Simulation summary

* MoCl$_{5}$ + clean bixbyite In$_{2}$O$_{3}$(111) system, coverage 0.56 per nm², intact: r2SCAN+rVV10 (remark: partly dissociated, with a bond stretched by over 18%; at best metastable, as a reacted form is lower in r2SCAN+rVV10; a bond of the surface opens) length of the shortest adsorbate-to-surface Cl-In bond 2.56 angstrom, length of the shortest adsorbate-to-surface Mo-O bond 1.80 angstrom, largest adsorption-induced change in Mo-Cl bond length 0.435 angstrom